Formula	Space group	Case	Theory	Result
CaTl2Si2	P4mm	+0.5% biaxial strain in the (110) plane	revPBE+D3(BJ)	energy relative to the unstrained cell 0.308 meV/atom; mean in-plane stress, positive in tension 0.332 GPa
ordered Hf$_{0.5}$Zr$_{0.5}$SSe	P3m1	(0001) in-plane biaxial strain of +1.2%	PET-MAD-S 1.6+D3(BJ) (machine-learned potential)	energy relative to the unstrained cell 2.836 meV/atom; mean in-plane stress, positive in tension 1.637 GPa
Hg$_{6}$ZnSeTe$_{6}$	R3m	(0001) in-plane biaxial strain of +1%	PET-OMAD-S (machine-learned potential)	energy relative to the unstrained cell 1.512 meV/atom; mean in-plane stress, positive in tension 0.730 GPa
Li2Ni3SbO8	R-3m	+4.5% biaxial strain in the (0001) plane, other dimensions held	MACE-MPA-0 (machine-learned potential)	energy relative to the unstrained cell 30.61 meV/atom; mean in-plane stress, positive in tension 9.716 GPa
Si$_{5}$C$_{7}$	Cm	+1% equibiaxial strain in (010), other strain components zero	SevenNet-l3i5 (machine-learned potential)	energy relative to the unstrained cell 1.732 meV/atom; mean in-plane stress, positive in tension 2.507 GPa
IrAl	P3m1	(0001) in-plane biaxial strain of -3%	MACE-MPA-0 (machine-learned potential)	energy relative to the unstrained cell 29.96 meV/atom; mean in-plane stress, positive in tension -12.00 GPa
magnesium germanium nitride (MgGeN$_{2}$)	P3m1	+1.6% [0001] uniaxial strain	PW91	energy relative to the unstrained cell 2.462 meV/atom; uniaxial stress, positive in tension 3.801 GPa
ordered Hf$_{0.5}$Zr$_{0.25}$Ti$_{0.25}$O$_{2}$	Pm	+4.5% equibiaxial strain in (010), other strain components zero	SevenNet-0+D3(BJ) (machine-learned potential)	energy relative to the unstrained cell 44.97 meV/atom; mean in-plane stress, positive in tension 12.50 GPa
Pb$_{2}$BiTaO$_{6}$	R$\bar{3}$	uniaxial ε_[11$\bar{2}$0] = +2%, ε$_{⊥}$ = 0	MACE-MPA-0 (machine-learned potential)	energy relative to the unstrained cell 2.689 meV/atom; uniaxial stress, positive in tension 2.677 GPa
MgMnOS	Cm	+3.6% uniaxial strain along [100]	CHGNet 0.3.0 (machine-learned potential)	energy relative to the unstrained cell 3.308 meV/atom; uniaxial stress, positive in tension 2.068 GPa
NaGe3P3	Pmc21	-2% biaxial strain in the (001) plane	DFT (PBE)	energy relative to the unstrained cell 4.444 meV/atom; mean in-plane stress, positive in tension -1.528 GPa
H12CuSnN2O6	P-1	+3% biaxial strain in the (100) plane, other dimensions held	PET-OMat-S+D3(BJ) (machine-learned potential)	energy relative to the unstrained cell 3.522 meV/atom; mean in-plane stress, positive in tension 2.162 GPa
Mo$_{6}$InS$_{8}$	R$\bar{3}$	(0001) in-plane biaxial strain of -1.5%	DFT (PBEsol)	energy relative to the unstrained cell 2.010 meV/atom; mean in-plane stress, positive in tension -1.132 GPa
LiCo$_{2}$GaO$_{4}$	C2/m	(001) in-plane biaxial strain of +1%	DFT (PBEsol)	energy relative to the unstrained cell 1.134 meV/atom; mean in-plane stress, positive in tension 2.035 GPa
ordered Ga$_{0.5}$Al$_{0.5}$Sb	R3m	+2% equibiaxial strain in (0001), other strain components zero	DFT-LDA	energy relative to the unstrained cell 9.350 meV/atom; mean in-plane stress, positive in tension 2.531 GPa
zinc-blende copper(I) chloride	F$\bar{4}$3m	-2% [001] uniaxial strain	DFT (PBEsol)	energy relative to the unstrained cell 0.444 meV/atom; uniaxial stress, positive in tension -0.344 GPa
rhombohedral perovskite BiAlO$_{3}$	-	(0001) in-plane biaxial strain of -2%	DFT (PBE)	energy relative to the unstrained cell 11.38 meV/atom; mean in-plane stress, positive in tension -8.205 GPa
ordered Sn$_{0.125}$Ge$_{0.125}$Si$_{0.75}$	R3m	(0001) in-plane biaxial strain of +2.4%	DFT (PBEsol)	energy relative to the unstrained cell 13.90 meV/atom; mean in-plane stress, positive in tension 4.090 GPa
Y$_{3}$Ni$_{6}$Si$_{2}$	Im$\bar{3}$m	uniaxial ε_[111] = +2.4%, ε$_{⊥}$ = 0	DFT (PBE)	energy relative to the unstrained cell 5.442 meV/atom
wurtzite InN	P63mc	+3% biaxial strain in the (0001) plane, other dimensions held	PBE+D3	energy relative to the unstrained cell 23.39 meV/atom; mean in-plane stress, positive in tension 7.262 GPa
ordered Cd$_{0.5}$Mg$_{0.5}$S$_{0.5}$Te$_{0.5}$	R3m	(10$\bar{1}$0) in-plane biaxial strain of +2%	DFT (PBE)	energy relative to the unstrained cell 4.550 meV/atom; mean in-plane stress, positive in tension 1.302 GPa
Cd$_{2}$AsCl	P3m1	(0001) in-plane biaxial strain of +2%	optB86b-vdW	energy relative to the unstrained cell 5.268 meV/atom; mean in-plane stress, positive in tension 1.476 GPa
BaSrGa8	C2/m	+2% uniaxial strain along [100]	PET-MAD-S 1.6 (machine-learned potential)	energy relative to the unstrained cell 2.071 meV/atom; uniaxial stress, positive in tension 1.490 GPa
In5P4Sb	R3m	+2% biaxial strain in the (11-20) plane	GFN1-xTB (tight binding)	energy relative to the unstrained cell 6.425 meV/atom; mean in-plane stress, positive in tension 1.954 GPa
elpasolite dipotassium sodium hexafluoroaluminate	-	+3% equibiaxial strain in (110), other strain components zero	DFT (PBEsol)	energy relative to the unstrained cell 6.368 meV/atom; mean in-plane stress, positive in tension 2.927 GPa
ZrTi4N5	I4/m	-4.5% uniaxial strain along [100]	GFN1-xTB (tight binding)	energy relative to the unstrained cell 20.15 meV/atom; uniaxial stress, positive in tension -15.95 GPa
Cu$_{3}$Al	Pmmn	(010) in-plane biaxial strain of +0.5%	PET-OMat-S (machine-learned potential)	energy relative to the unstrained cell 0.375 meV/atom; mean in-plane stress, positive in tension 1.008 GPa
ordered Hf$_{0.5}$Ti$_{0.5}$O$_{2}$	P2$_{1}$/m	(010) in-plane biaxial strain of +2.4%	DFT (PBE)	energy relative to the unstrained cell 9.341 meV/atom; mean in-plane stress, positive in tension 5.338 GPa
niobium arsenide (NbAs)	I4$_{1}$md	(100) in-plane biaxial strain of -3%	PET-OMat-S (machine-learned potential)	energy relative to the unstrained cell 24.04 meV/atom; mean in-plane stress, positive in tension -7.618 GPa
alpha-germanium selenide	Pnma	-1.5% [001] uniaxial strain	DFT-LDA	energy relative to the unstrained cell 0.423 meV/atom; uniaxial stress, positive in tension -0.344 GPa
ordered Ga$_{0.25}$Al$_{0.75}$N	P$\bar{4}$3m	(001) in-plane biaxial strain of -1%	MACE-MPA-0 (machine-learned potential)	energy relative to the unstrained cell 1.887 meV/atom; mean in-plane stress, positive in tension -2.813 GPa
Hf3ZrS7Se	Cm	+2.4% uniaxial strain along [010]	PET-OMat-S+D3(BJ) (machine-learned potential)	energy relative to the unstrained cell 4.823 meV/atom; uniaxial stress, positive in tension 2.889 GPa